{"compound": "RbLuMnSe₃", "space_group": "Cmcm", "method": "r²SCAN+rVV10", "electron mass (along c) [m_e]": 1.6, "electron mass (along a) [m_e]": 2.4, "electron mass (along b) [m_e]": 20}
{"compound": "RbNa₂Ge₂Br₇", "space_group": "Imm2", "method": "r²SCAN+rVV10", "electron mass (along a) [m_e]": 0.079, "electron mass (along c) [m_e]": 1.2}
{"compound": "CaSb2Te4", "space_group": "R-3m", "method": "r²SCAN+rVV10", "electron mass (in the ab plane) [m_e]": 0.17, "electron mass (along c) [m_e]": 0.69}
{"compound": "Mg₂HgF₆", "space_group": "P3̄1m", "method": "r²SCAN", "electron mass (in the ab plane) [m_e]": 0.64, "electron mass (along c) [m_e]": 0.60}
{"compound": "GdHS", "space_group": "P6̄m2", "method": "r²SCAN", "electron mass (in the ab plane) [m_e]": 0.38, "electron mass (along c) [m_e]": 0.68}
{"compound": "Rb₂Ba₃US₆", "space_group": "C2/m", "method": "r²SCAN+rVV10", "electron mass (at 3° from c) [m_e]": 3.3, "electron mass (along b) [m_e]": 30}
{"compound": "SrMnSn", "space_group": "P4/nmm", "method": "r²SCAN", "electron mass (in the ab plane) [m_e]": 0.25, "electron mass (along c) [m_e]": 1.6}
{"compound": "Ba₂PdUS₆", "space_group": "C2/m", "method": "r²SCAN+rVV10", "electron mass (along c) [m_e]": 2.8, "electron mass (along b) [m_e]": 3.2}
{"compound": "SrZn₂F₆", "space_group": "C2/m", "method": "r²SCAN", "electron mass (along a) [m_e]": 0.54, "electron mass (along b) [m_e]": 0.55, "electron mass (normal to the ab plane) [m_e]": 0.59}
{"compound": "Na₂LiGaP₂", "space_group": "Ibam", "method": "r²SCAN", "electron mass (along b) [m_e]": 0.51, "electron mass (along a) [m_e]": 0.54, "electron mass (along c) [m_e]": 2.0}
{"compound": "Ge₈Se₇S", "space_group": "P1̄", "method": "r²SCAN+rVV10", "electron mass (normal to the ab plane) [m_e]": 0.11, "electron mass (at 30° from the normal to the bc plane) [m_e]": 0.99, "electron mass (at 28° from b) [m_e]": 1.1}
{"compound": "Ca2CoIrO6", "space_group": "P-1", "method": "r²SCAN+U", "electron mass (at 4° from [111]) [m_e]": 1.5, "electron mass (at 3° from [1−11]) [m_e]": 2.4, "electron mass (at 19° from [11−1]) [m_e]": 3.8}
{"compound": "Li7O2Cl3", "space_group": "I4/mmm", "method": "r²SCAN", "electron mass (in the ab plane) [m_e]": 0.56, "electron mass (along c) [m_e]": 0.62}
{"compound": "CaAlSnH", "space_group": "P3m1", "method": "r²SCAN", "electron mass (in the ab plane) [m_e]": 0.20, "electron mass (along c) [m_e]": 1.4}
{"compound": "LuP₃O₉", "space_group": "Cc", "method": "r²SCAN", "electron mass (at 17° from [101]) [m_e]": 0.55, "electron mass (across that direction) [m_e]": 0.54}
{"compound": "EuSi₆ON₈", "space_group": "Imm2", "method": "r²SCAN", "electron mass (along b) [m_e]": 0.43, "electron mass (along a) [m_e]": 0.44, "electron mass (along c) [m_e]": 0.54}